Simulation summary

compound; symmetry; system; theory; remark; result
WC; P6̄m2; Ta randomly substituted for W, 2.9 defects per 100 lattice sites, i.e. 6% of the W sublattice; LDA on PBEsol geometries; -; DOS at EF 0.20 states/(eV atom)
clean RuAl(110) slab; -; Mg atom (bonded to 2 C, and to 2 Ru and 2 Al of the surface) of intact adsorbed MgCp2, coverage 1.00 × 10¹⁴ cm⁻²; PBEsol ΔSCF on r2SCAN+rVV10 geometries; "not checked against measurements; partly dissociated, with a bond stretched by over 18%; at best metastable, as a reacted form is lower"; core-level Mg 2p3/2 binding-energy shift (relative to Mg bonded to 10 C in gaseous MgCp2, after adding the adsorbate-free surface's work function) -1.92 eV
MoSi₂; I4/mmm; Be diffusing by the vacancy mechanism, on the Si sublattice, in a pair with one Si vacancy; DFT-r2SCAN; "not checked against measurements; activation energies built on it missed their lab check"; "migration barrier within the (001) plane 0.53 eV; upper-bound activation energy for migration in three dimensions 1.62 eV; highest saddle-point energy for solute jumps, relative to the most stable solute–vacancy pair 0.53 eV"
monoclinic ZrO2; P21/c; Al on Zr's site next to C on O's site, in its lowest form at each charge; DFT-HSE06; not checked against measurements; "lowest eigenvalue of the elastic dipole tensor in charge state +3, with the Fermi level at the VBM (positive for lattice expansion) 0.6 eV; intermediate principal component of the defect elastic dipole in charge state +3, Fermi energy at the valence-band maximum, positive for a defect that expands the host 6.5 eV; P_max(q = +3, EF = E_VBM), largest eigenvalue of the elastic dipole tensor (positive = expansion) 12.6 eV"
dissociation of adsorbed RhCl₂ into adsorbed RhCl and Cl on P-precovered Rh(211) (3.7 P atoms per nm²); -; simulation cell of 1.07 nm² in the surface plane; harmonic transition-state theory on rev-vdW-DF2; this method missed its lab check on clean surfaces' barriers; "log10(k1/s⁻¹), forward step, T = 200 °C 11.9; log10(k1/s⁻¹), forward step, T = 300 °C 12.0; log10(k1/s⁻¹), forward step, T = 400 °C 12.0; log10(k_rev/s⁻¹) at 300 °C, per site at unit coverages 8.3"
β-Si₃N₄(101̄0) covered with NH₂ (4.5 nm⁻²) and NH (4.5 nm⁻²); -; band of the N-H stretch of hydrogen-bonded NH bonded to two Si (one mode per cell) at the reacting site after the step N-H* + SiMe3(NMe2) → N-SiMe3* + HNMe2, lateral cell size 1.3 nm²; DFT-PBEsol; "not checked against measurements; the product may have lower forms"; IR intensity per cell from the dynamic dipole normal to the surface 1.7 km/mol
gas-phase reaction HfCpCl3 + cyclo[OSiH2OSiH2OSiH2] → Hf(OSiH2OSiH2OSiH2(cyclo[CHCHCHCHCH]))Cl3; -; "second reactant: a molecular model of a siloxane ring of three Si; surface modeled: silica"; PBE0-D3(BJ)//ωB97X-D3(BJ); "not checked against measurements; another of the model's groups binds in the highest saddle, which may lie too low"; activation enthalpy at 298 K relative to the separated reactants on the singlet surface 135.9 kJ mol⁻¹
PtYGe₂; Immm; r2SCAN-optimized geometry with lattice parameters a < b < c; r2SCAN + SOC + Boltzmann transport with a constant mean free path; "the same calculation in r2SCAN missed its lab check; so anisotropic that a polycrystal's value can lie far from the mean"; "Hall carrier density at 295 K from the absolute value of the average Hall coefficient 1.26 ×10²² cm⁻³; Hall mobility per nm of mean free path at 295 K 1.78 cm²/Vs"
alpha-quartz SiO₂; P3₂21; S(O)-Hᵢ pair, N↑ − N↓ equivalent to 1 μB at q = 0 and 0 μB at q = -1, higher-lying local minimum at q = -1; HISS; "one charge is never the lowest (negative U); such values missed their lab check"; "vertical emission energy for radiative capture of an electron by the defect in charge state 0 0.67 eV; vertical photoionization energy for electron emission from charge state -1 6.07 eV; classical (Franck-Condon) emission energy for radiative hole capture at charge -1 2.91 eV; Franck-Condon photoionization energy for hole release from charge 0 8.31 eV"
thermal ALD of Ru on Ru(101̄1) using Ru(p-cymene)(CHD) and NH₃; -; doses: 10 Pa for 2 s then 100 Pa for 10 s, with 5 s purges, chd: 1,3-cyclohexadiene, cymene: p-cymene; a mean-field microkinetic model on r2SCAN+rVV10//rev-vdW-DF2 (worse than guessing on published processes); "this model missed its lab check; the model has no sink for the precursor's carbon, so any that stays limits growth; no growth of Ru, with solid C favoured; that may be false, as this functional puts deposition too far uphill"; "net Ru gain per ALD cycle at a substrate temperature of 100 °C 0.00 atoms/nm²; net Ru gain per ALD cycle at a substrate temperature of 200 °C 0.00 atoms/nm²; net Ru gain per ALD cycle at a substrate temperature of 300 °C 0.00 atoms/nm²"
clean Si(100) surface with the p(2×2) buckled-dimer reconstruction; -; one impact of a neutral 25 eV Xe atom, impact along the surface normal, target point offset 0.1 Å from the highest Si, initial lateral distances 0.10 Å to top Si and 1.82 Å to subsurface Si (1.4 Å deep), substrate temperature 0 K, at the time of maximum force on the incident particle; DFT-r2SCAN; "not checked against measurements; one trajectory, not a mean"; potential energy change ΔE_pot from the resting slab and far-off projectile 4.21 eV
bixbyite In₂O₃; -; Ga(In)-V(In) pair, 6-fold O-coordinated In site (mean distance 2.19 Å) and 6-fold O-coordinated In site (mean distance 2.19 Å), total magnetic moment 1 μB for q = 0 and 0 μB for q = -1; DFT-r2SCAN; this method missed its lab check; "transition level ε(0/-) measured from the VBM 1.40 eV; transition level ε(0/-) measured down from the CBM 0.27 eV"
intermediate 2 of the F⁻-induced Si-N bond cleavage of SiF₃-NHBH₂, a cluster model of SiBN, in water; -; "3 further explicit waters, etchant at 1 mol/L, associative path; at this point: adduct"; ωB97M-V/SMD//B3LYP-D4; -; "Wiberg bond index of the Si–N bond to the leaving group 0.60; charge of the central Si in Knizia's intrinsic atomic orbital scheme 1.95 e; net atomic charge of the leaving N from IAO population analysis -0.92 e; new-bond Si–O Wiberg index 0.36"
gaseous AsCl2(hmds); -; name: (bis(trimethylsilyl)amino)dichloroarsine; binary-encounter-Bethe (BEB) theory on Hartree-Fock orbitals with an ωB97M-V threshold; not checked against measurements; "total ionization cross section at an incident electron energy of 10 eV 0.114 Å²; total ionization cross section at an incident electron energy of 12 eV 0.697 Å²; total ionization cross section at an incident electron energy of 15 eV 3.58 Å²; total ionization cross section at an incident electron energy of 20 eV 11.6 Å²; total ionization cross section at an incident electron energy of 30 eV 23.0 Å²; total ionization cross section at an incident electron energy of 50 eV 32.2 Å²"
NbSi₂; P6₂22; isolated 1.32 nm thick (0001) slab, conduction along [101̄0] at 300 K, 6 atomic planes thick; DFT-r2SCAN; not checked against measurements; "Sharvin conductance per unit width with EF shifted by -0.2 eV 8.01 G₀/nm; Sharvin conductance per unit width with EF shifted by -0.1 eV 8.47 G₀/nm; Sharvin conductance per unit width with EF shifted by +0.1 eV 7.25 G₀/nm; Sharvin conductance per unit width with EF shifted by +0.2 eV 7.27 G₀/nm"
reaction Ir(Cp)* → Ir* + (Cp)* on Ir(100); -; -; optB88-vdW//rev-vdW-DF2; this method puts whole depositions too far uphill; reaction energy at infinite separation of the adsorbed species -0.13 eV
gas-phase dissociative ionization e⁻ + ScH(iPr)2 → ScH(iPr) + iPr⁺ + 2 e⁻; -; -; PBE0-D3(BJ)//ωB97X-D3(BJ); not checked against measurements; minimum energy thermochemically required for the reaction at 0 K 9.96 eV
HfO₂(1̄11) (monoclinic, clean surface); -; ordered monolayer of the carboxylic acid C8H8O2 (R-COOH → RCOO* + H*, R = benzyl, H* on a surface anion), coverage 4.58 molecules nm⁻², 2 per surface cell; rev-vdW-DF2; -; "number of adsorbate–surface bonds averaged over the molecules 1.5 per molecule; average O–Hf bond length (molecule–surface) 2.17 angstrom"
rock-salt MgO; -; Os(Mg) center, charge +2, spin 1, about D4h symmetry, nucleus: Os with 6 O at 1.98 to 2.05 Å, part of the defect and with the most spin; DD-PBE0 on HSE06 geometries; "transition-metal guests' couplings missed their lab check; much of the isotropic part may be the PAW potential's error; the PAW potential made test molecules' isotropic parts too large; the orbital term is left out, and may be large; the isotropic part lacks core polarization"; ¹⁸⁹Os isotropic hyperfine coupling constant -407 MHz
hydroxylated alpha-Al₂O₃ (0001) carrying 15.3 × 10¹⁴ bridging OH/cm²; -; band of the antisymmetric deformation of CH3 bonded to C (2 modes per cell) at the reacting site after the step O-H* + Ru(EtCp)2 → O-Ru(EtCp)* + EtCpH, lateral cell size 1.4 nm²; DFT-PBEsol; "such values missed their lab check in r2SCAN+rVV10; the product may have lower forms"; intensity-weighted band center in the harmonic approximation 1428 cm-1
amorphous In-Ga oxide (In:Ga = 1:5); -; "In atom (bonded to 6 O; 3.90 Å from the defect) at an O vacancy (charge 0; the missing O was bonded to 3 Ga; nearest metals Ga at 1.9 Å, Ga at 2.2 Å, Ga at 2.4 Å, Ga at 2.6 Å and Ga at 3.9 Å)"; DFT-r2SCAN; "such values missed their lab check, which had only other elements; a learned potential made the glass; the sign means little, as η is near 1"; "C_Q(¹¹⁵In) 150 MHz; quadrupolar asymmetry 0.95"
bare w-ZnO(101̄0); -; "surface Zn atom (bonded to 3 O, and to O of the adsorbate; level with the adsorbate-free surface's top heavy atom) beside intact adsorbed MoO2Cl2, coverage 0.75 × 10¹⁴ cm⁻²"; PBEsol ΔSCF on r2SCAN+rVV10 geometries; "its lab check passed, but had no case like this; partly dissociated, with a bond stretched by over 18%; at best metastable, as a reacted form is lower"; ΔBE(Zn 2p3/2) vs. the substrate peak 0.22 eV
IrO₂; P4₂/mnm; Pd diffusing by the vacancy mechanism, at an Ir lattice site with a paired Ir vacancy, rich limits bounded by the pure elements or by spontaneously forming vacancies, no competing compounds included; PBEsol on r2SCAN geometries; "the same calculation in r2SCAN missed its lab check; a structure wasn't relaxed in its final electronic state; diffusion in real samples may be far faster"; "activation energy of diffusion with equilibrium vacancies, Ir-rich 7.36 eV; activation energy of diffusion with equilibrium vacancies, O-rich 4.71 eV"
amorphous ternary oxide containing indium and zinc in a mole ratio of 1 to 5; -; "O atom (bonded to 1 In and 3 Zn; 2.94 Å from the defect) at an O vacancy holding two H (charge 0; as two H on metals; the missing O was bonded to 4 Zn; nearest metals Zn at 1.7 Å, Zn at 2.0 Å, Zn at 2.1 Å, Zn at 2.6 Å and In at 3.1 Å)"; DFT-r2SCAN; "not checked against measurements; a learned potential made the glass; with the core hole its sign may differ"; "initial-state O 1s core-level binding energy shift relative to the O average in the defect-free film -0.17 eV; initial-state chemical shift of the O 1s XPS binding energy from the same atom's defect-free value 0.05 eV"